Calculated properties

NbSe4Te2V2 in P3m1, trigonal, spins ferromagnetic | MS-B86bl (remark: doubtful: it includes the strain energy of another functional's geometry) | formation enthalpy -0.57 eV per atom
BaCa3S4 in Cmmm, orthorhombic, P-1 order | PBEsol | formation enthalpy -2.14 eV per atom
MgZn3STe3 in Amm2 | AM05 (remark: doubtful: it includes the strain energy of another functional's geometry) | formation enthalpy -0.50 eV per atom
Au4Nb in R-3m, rhombohedral | HSE06 | formation enthalpy 0.00 eV per atom